We ran r2SCAN on a free-standing 0.84 nm diameter [110] nanowire of Ta2Si [I4/mcm] (30 atoms per repeat, as Ta20Si10, 300 K, current along the wire) (remark: not checked against measurements; partly reconstructed from the ideal cut; magnetic here, unlike the bulk, perhaps spuriously; very sensitive to the Fermi level; another spin state competes) and found that its ballistic conductance Gb with EF shifted by -0.2 eV is 1.80 G₀, its ballistic conductance Gb with EF shifted by -0.1 eV is 1.95 G₀, its ballistic conductance Gb with EF shifted by +0.1 eV is 1.88 G₀ and its ballistic conductance Gb with EF shifted by +0.2 eV is 1.92 G₀.
We ran r2SCAN on a suspended 1.35 nm diameter [21̄1̄0]-oriented nanowire of hexagonal Al₃Ir [P6₃/mmc] (40 atoms per unit cell, composition Al₃₀Ir₁₀, T = 300 K, transport along the wire axis) (remark: not checked against measurements) and found that its G_ball is 8.14 G₀, its ballistic conductance per unit cross-sectional area is 0.441 ×10¹⁵ S/m², its ballistic conductance per unit area normalised by its bulk value is 1.88 and its (σ/τ)/(σ/τ)_bulk at equal constant τ is 1.67.
When a suspended 0.98 nm diameter [001]-oriented nanowire of orthorhombic Cu₃Al [Pmmn] (28-atom periodic unit of composition Al₇Cu₂₁, a shorter than b, T = 300 K, axial transport) is calculated with r2SCAN (remark: not checked against measurements), the G_ball is 4.92 G₀, the ballistic conductance per unit cross-sectional area is 0.506 ×10¹⁵ S/m², the ballistic conductance per unit area normalised by its bulk value is 0.536 and the (σ/τ)/(σ/τ)_bulk at equal constant τ is 0.351.
When a free-standing 1.57 nm diameter [110] nanowire of TaP [I41md] (58 atoms per repeat, as Ta29P29, 300 K, current along the wire) is calculated with PBEsol on rescaled r²SCAN geometries (remark: not checked against measurements; partly reconstructed from the ideal cut), the G_ball is 5.41 G₀, the ballistic conductance per unit cross-sectional area is 0.218 ×10¹⁵ S/m², the ballistic conductance per unit area normalised by its bulk value is 4.02, the (σ/τ)/(σ/τ)_bulk at equal constant τ is 1.41 and the percentage of ballistic conductance carried by majority-spin electrons is 51 %.
We ran r2SCAN on a suspended 0.98 nm diameter [100]-oriented nanowire of orthorhombic platinum silicide (PtSi) [Pnma] (28 atoms per unit cell, composition Pt₁₄Si₁₄, T = 300 K, transport along the wire axis) (remark: not checked against measurements; partly reconstructed from the ideal cut) and found that its G_ball is 3.11 G₀, its ballistic conductance per unit cross-sectional area is 0.320 ×10¹⁵ S/m², its ballistic conductance per unit area normalised by its bulk value is 0.702 and its (σ/τ)/(σ/τ)_bulk at equal constant τ is 0.398.
We ran r2SCAN on a suspended 0.42 nm diameter [110]-oriented nanowire of cubic molybdenum (Mo) [Im3̄m] (4 atoms per unit cell, T = 300 K, transport along the wire axis) (remark: not checked against measurements) and found that its ballistic conductance Gb with EF shifted by -0.2 eV is 3.85 G₀, its ballistic conductance Gb with EF shifted by -0.1 eV is 3.99 G₀, its ballistic conductance Gb with EF shifted by +0.1 eV is 3.98 G₀ and its ballistic conductance Gb with EF shifted by +0.2 eV is 3.97 G₀.
We ran PBEsol on rescaled r²SCAN geometries on a suspended 0.47 nm diameter [21̄1̄0]-oriented nanowire of trigonal ditantalum nitride (Ta₂N) [P3̄m1] (4 atoms per unit cell, composition Ta₂N₂, T = 300 K, transport along the wire axis) (remark: not checked against measurements; gapped, so only thermal carriers conduct and the value is very unsure) and found that its G_ball is 1.20 G₀, its ballistic conductance per unit cross-sectional area is 0.537 ×10¹⁵ S/m², its ballistic conductance per unit area normalised by its bulk value is 0.777, its (σ/τ)/(σ/τ)_bulk at equal constant τ is 0.312 and its percentage of ballistic conductance from the spin channel that dominates transport is 50 %.
We ran RPBE on rescaled r²SCAN geometries on a suspended 1.08 nm diameter [21̄1̄0]-oriented nanowire of hexagonal niobium disilicide (NbSi₂) [P6₂22] (30 atoms per unit cell, composition Nb₁₀Si₂₀, T = 300 K, transport along the wire axis) (remark: not checked against measurements; partly reconstructed from the ideal cut; functionals differ widely on its moments; its moments gain little, and may vanish with more k-points; very sensitive to the Fermi level) and found that its ballistic conductance Gb with EF shifted by -0.2 eV is 2.94 G₀, its ballistic conductance Gb with EF shifted by -0.1 eV is 3.06 G₀, its ballistic conductance Gb with EF shifted by +0.1 eV is 3.31 G₀ and its ballistic conductance Gb with EF shifted by +0.2 eV is 3.11 G₀.
When a free-standing 1.05 nm diameter [110] nanowire of PtAl2 [Fm-3m] (21 atoms per repeat, as Al14Pt7, 300 K, current along the wire) is calculated with r2SCAN (remark: not checked against measurements; partly reconstructed from the ideal cut), the G_ball is 5.78 G₀, the ballistic conductance per unit cross-sectional area is 0.520 ×10¹⁵ S/m², the ballistic conductance per unit area normalised by its bulk value is 0.584 and the (σ/τ)/(σ/τ)_bulk at equal constant τ is 0.524.
We ran PBEsol on rescaled r²SCAN geometries on a free-standing 0.59 nm diameter [10-10] nanowire of Ti [P63/mmc] (8 atoms per repeat, 300 K, current along the wire) (remark: not checked against measurements; partly reconstructed from the ideal cut) and found that its G_ball is 1.69 G₀, its ballistic conductance per unit cross-sectional area is 0.492 ×10¹⁵ S/m², its ballistic conductance per unit area normalised by its bulk value is 0.781, its (σ/τ)/(σ/τ)_bulk at equal constant τ is 0.418 and its percentage of ballistic conductance carried by majority-spin electrons is 61 %.
We ran PBEsol on rescaled r²SCAN geometries on a free-standing 0.73 nm diameter [100] nanowire of PdSi [Pnma] (16 atoms per repeat, as Pd8Si8, 300 K, current along the wire) (remark: not checked against measurements; partly reconstructed from the ideal cut) and found that its G_ball is 3.64 G₀, its ballistic conductance per unit cross-sectional area is 0.674 ×10¹⁵ S/m², its ballistic conductance per unit area normalised by its bulk value is 1.11 and its (σ/τ)/(σ/τ)_bulk at equal constant τ is 0.526.
We ran r2SCAN on a suspended 0.48 nm diameter [110]-oriented nanowire of tetragonal zirconium trialuminide (Al₃Zr) [I4/mmm] (D0_23, 6-atom axial repeat (Al₄Zr₂), T = 300 K, axial transport) (remark: not checked against measurements; magnetic here, unlike the bulk, perhaps spuriously; a lower magnetic state may have been missed) and found that its G_ball is 1.03 G₀, its ballistic conductance per unit cross-sectional area is 0.436 ×10¹⁵ S/m², its ballistic conductance per unit area normalised by its bulk value is 1.02, its (σ/τ)/(σ/τ)_bulk at equal constant τ is 0.531 and its percentage of ballistic conductance carried by majority-spin electrons is 51 %.
We ran r2SCAN on a suspended 0.95 nm diameter [110]-oriented nanowire of cubic Al₂Sc [Fd3̄m] (21 atoms per unit cell, composition Al₁₄Sc₇, T = 300 K, transport along the wire axis) (remark: not checked against measurements; magnetic here, unlike the bulk, perhaps spuriously; another spin state competes) and found that its ballistic conductance Gb with EF shifted by -0.2 eV is 2.95 G₀, its ballistic conductance Gb with EF shifted by -0.1 eV is 2.86 G₀, its ballistic conductance Gb with EF shifted by +0.1 eV is 2.33 G₀ and its ballistic conductance Gb with EF shifted by +0.2 eV is 2.98 G₀.
We ran PBEsol + non-self-consistent spin-orbit coupling on rescaled r²SCAN geometries on a suspended 0.65 nm diameter [110]-oriented nanowire of tetragonal diplatinum silicide (Pt₂Si) [I4/mmm] (12 atoms per unit cell, composition Pt₈Si₄, T = 300 K, transport along the wire axis) (remark: not checked against measurements; partly reconstructed from the ideal cut; very sensitive to the Fermi level) and found that its G_ball is 1.42 G₀, its ballistic conductance per unit cross-sectional area is 0.333 ×10¹⁵ S/m², its ballistic conductance per unit area normalised by its bulk value is 0.646 and its (σ/τ)/(σ/τ)_bulk at equal constant τ is 0.293.
We ran r2SCAN on a suspended 0.77 nm diameter [110]-oriented nanowire of tetragonal Ru₂Al₃ [I4/mmm] (15 atoms per unit cell, composition Al₉Ru₆, T = 300 K, transport along the wire axis) (remark: not checked against measurements) and found that its ballistic conductance Gb with EF shifted by -0.2 eV is 4.91 G₀, its ballistic conductance Gb with EF shifted by -0.1 eV is 4.61 G₀, its ballistic conductance Gb with EF shifted by +0.1 eV is 5.42 G₀ and its ballistic conductance Gb with EF shifted by +0.2 eV is 5.66 G₀.
We ran PBEsol on rescaled r²SCAN geometries on a suspended 0.83 nm diameter [100]-oriented nanowire of cubic triniobium aluminide (Nb₃Al) [Pm3̄n] (16 atoms per unit cell, composition Al₄Nb₁₂, T = 300 K, transport along the wire axis) (remark: not checked against measurements; very sensitive to the Fermi level) and found that its ballistic conductance Gb with EF shifted by -0.2 eV is 4.12 G₀, its ballistic conductance Gb with EF shifted by -0.1 eV is 3.72 G₀, its ballistic conductance Gb with EF shifted by +0.1 eV is 4.98 G₀ and its ballistic conductance Gb with EF shifted by +0.2 eV is 5.23 G₀.
We ran r2SCAN on a free-standing 1.15 nm diameter [100] nanowire of Al3Hf [I4/mmm] (D022 structure, 24 atoms per repeat, as Al18Hf6, 300 K, current along the wire) (remark: not checked against measurements; partly reconstructed from the ideal cut) and found that its G_ball is 5.22 G₀, its ballistic conductance per unit cross-sectional area is 0.389 ×10¹⁵ S/m², its ballistic conductance per unit area normalised by its bulk value is 0.746 and its (σ/τ)/(σ/τ)_bulk at equal constant τ is 0.280.
We ran PBEsol on a suspended 1 nm diameter [100]-oriented nanowire of cubic nickel (Ni) [Fm3̄m] (26 atoms per unit cell, T = 300 K, transport along the wire axis) (remark: not checked against measurements; a lower magnetic state may have been missed) and found that its G_ball is 11.6 G₀, its ballistic conductance per unit cross-sectional area is 1.15 ×10¹⁵ S/m², its ballistic conductance per unit area normalised by its bulk value is 0.592, its (σ/τ)/(σ/τ)_bulk at equal constant τ is 0.590 and its percentage of ballistic conductance carried by majority-spin electrons is 46 %.
We ran r2SCAN on a suspended 0.43 nm diameter [100]-oriented nanowire of cubic tantalum nitride (TaN) [Fm3̄m] (6 atoms per unit cell, composition Ta₃N₃, T = 300 K, transport along the wire axis) (remark: not checked against measurements) and found that its G_ball is 2.20 G₀, its ballistic conductance per unit cross-sectional area is 1.17 ×10¹⁵ S/m², its ballistic conductance per unit area normalised by its bulk value is 0.790 and its (σ/τ)/(σ/τ)_bulk at equal constant τ is 0.496.
We ran RPBE on rescaled r²SCAN geometries on a suspended 1.03 nm diameter [101̄0]-oriented nanowire of trigonal Pd₂Al₃ [P3̄m1] (38 atoms per unit cell, composition Al₂₂Pd₁₆, T = 300 K, transport along the wire axis) (remark: not checked against measurements) and found that its G_ball is 3.05 G₀, its ballistic conductance per unit cross-sectional area is 0.278 ×10¹⁵ S/m², its ballistic conductance per unit area normalised by its bulk value is 0.496 and its (σ/τ)/(σ/τ)_bulk at equal constant τ is 0.210.
We ran PBEsol + non-self-consistent spin-orbit coupling on rescaled r²SCAN geometries on a suspended 0.94 nm diameter [100]-oriented nanowire of orthorhombic rhodium silicide (RhSi) [Pnma] (28 atoms per unit cell, composition Rh₁₄Si₁₄, T = 300 K, transport along the wire axis) (remark: not checked against measurements; partly reconstructed from the ideal cut) and found that its G_ball is 2.25 G₀, its ballistic conductance per unit cross-sectional area is 0.255 ×10¹⁵ S/m², its ballistic conductance per unit area normalised by its bulk value is 2.16 and its (σ/τ)/(σ/τ)_bulk at equal constant τ is 2.58.